ordered K1.5Na0.5ThO3 [C2/c, No. 15] | DFT (r2SCAN) | E_form: -2.8 eV per atom
o-dysprosium manganite | r2SCAN+U | local magnetic moment on Mn excluding 4f moments: 3.34 μ_B
Y2MgIn [P4/mmm] | DFT (r2SCAN) | lightness in the CIE L*a*b* color space: 78 | colour parameter a*: 0.00 | b*: 1 | CIE 1976 a,b chroma: 1
YRhAg2 [P4/mmm, No. 123] | DFT (r2SCAN) | first-neighbor distance r(Ag–Ag): 2.83 Å | minimum Y–Rh interatomic distance: 2.83 Å